Task: estimate the r2SCAN molecular dynamics result for one impact of a neutral 15 eV Ar atom on initially bare W(110), after adding 14.2 F per nm² (incident along the normal, aimed at a point 0.1 Å from the highest atom, which is F, on a line that passes 0.08 Å from F 1.6 Å above the top and 1.37 Å from W at the top, slab at 0 K, depths below the host's highest atom, negative above it) (remark: one trajectory, not a mean).
Answer: depth of the projectile (at 1.3 fs) -4.82 Å, depth of the projectile (at 8.9 fs) -4.17 Å, depth of the projectile (at 16.6 fs) -3.54 Å, depth of the projectile (at 24.6 fs) -2.99 Å, depth of the projectile (at 26.4 fs) -2.90 Å and depth of the projectile (at 57.4 fs) -2.87 Å

Task: estimate the r2SCAN molecular dynamics result for one impact of a neutral 25 eV Kr atom on Cl/Si(100) at a coverage of 10.2 atoms/nm² (starting from the clean p(2×2) buckled-dimer surface) (normal incidence at 0 K, aimed 0.1 Å off the highest Si, the path missing an Cl 1.0 Å above the top by 1.85 Å and a top-level Si by 0.10 Å, z measured downward from the host's highest atom, negative above it) (remark: one trajectory, not a mean).
Answer: depth of the projectile (at 77.1 fs) -1.20 Å, depth of the projectile (at 119.1 fs) -1.33 Å, depth of the projectile (at 245.1 fs) -1.95 Å, depth of the projectile (at 371.1 fs) -2.65 Å, depth of the projectile (at 497.1 fs) -3.92 Å and depth of the projectile (at 623.1 fs) -5.36 Å

Q: What does r2SCAN molecular dynamics give for one impact of a neutral 25 eV F atom on clean TiN(100) (θ = 0°, impact parameters 1.08 Å to the topmost N and 1.12 Å to Ti 0.2 Å below the top, T = 0 K, depth z positive into the slab from the highest host atom, z < 0 above it) (remark: one trajectory, not a mean)?
A: The depth of the projectile (at 0.5 fs) is -2.71 Å, the depth of the projectile (at 4.3 fs) is -2.08 Å, the depth of the projectile (at 8 fs) is -1.45 Å, the depth of the projectile (at 11.9 fs) is -0.83 Å, the depth of the projectile (at 14.8 fs) is -0.49 Å and the depth of the projectile (at 18.8 fs) is -0.22 Å.

Q: What does r2SCAN molecular dynamics give for one impact of a neutral 50 eV Ar atom on clean Si0.5Ge0.5(100) with the p(2×2) buckled-dimer reconstruction (0° incidence, aimed 0.1 Å from the midpoint of the widest opening between the uppermost atoms, line of flight 0.51 Å from a Ge atom lying 2.9 Å beneath the top and 1.52 Å from another Ge atom lying 4.3 Å beneath the top, T_slab = 0 K, depths below the topmost host atom (negative above)) (remark: the slab is thin for this impact; one trajectory, not a mean)?
A: The depth of the projectile (at 0.8 fs) is -2.12 Å, the depth of the projectile (at 5 fs) is -1.47 Å, the depth of the projectile (at 9.2 fs) is -0.82 Å, the depth of the projectile (at 13.4 fs) is -0.17 Å, the depth of the projectile (at 17.7 fs) is 0.48 Å and the depth of the projectile (at 22.2 fs) is 1.12 Å.

Task: estimate the r2SCAN molecular dynamics result for one impact of a neutral 25 eV Ar atom on clean Al(100) (normally incident, aimed 1.06 Å from one top-layer Al atom and 1.96 Å from another, substrate temperature 0 K, depths relative to the highest substrate atom, negative above it) (remark: one trajectory, not a mean).
Answer: depth of the projectile (at 36 fs) -0.45 Å, depth of the projectile (at 49.9 fs) 0.17 Å, depth of the projectile (at 131.7 fs) 0.47 Å, depth of the projectile (at 201.9 fs) -0.80 Å, depth of the projectile (at 229.1 fs) -1.44 Å and depth of the projectile (at 283.7 fs) -2.81 Å

Task: estimate the r2SCAN molecular dynamics result for one impact of a neutral 25 eV Ne atom on siloxane-bridged bare quartz SiO2(0001) (α phase) (incident along the normal, aimed at a point 0.1 Å from the highest Si atom, on a line that passes 1.57 Å from O at the top and 1.51 Å from O 0.1 Å below the top, slab at 0 K, depths below the host's highest atom, negative above it) (remark: one trajectory, not a mean).
Answer: depth of the projectile (at 36.2 fs) -1.37 Å and depth of the projectile (at 44.9 fs) -2.01 Å

Q: What does r2SCAN molecular dynamics give for one impact of a neutral 35 eV Ar atom on Mo(110)-(2×1)-O, 0.5 ML O in threefold hollow sites (incident along the normal, on a line that passes 0.97 Å from Mo 0.1 Å below the top and 1.70 Å from Mo at the top, slab at 0 K, depths below the host's highest atom, negative above it) (remark: one trajectory, not a mean)?
A: The depth of the projectile (at 29.4 fs) is -0.78 Å, the depth of the projectile (at 41.7 fs) is -0.75 Å, the depth of the projectile (at 53.3 fs) is -1.16 Å, the depth of the projectile (at 64.6 fs) is -1.77 Å, the depth of the projectile (at 85.3 fs) is -3.02 Å and the depth of the projectile (at 95.6 fs) is -3.64 Å.